At the r²SCAN level, DyBi (dysprosium monobismuthide) (space group Fm-3m, No. 225) shows a cell volume per atom of 31.2 Å³/atom.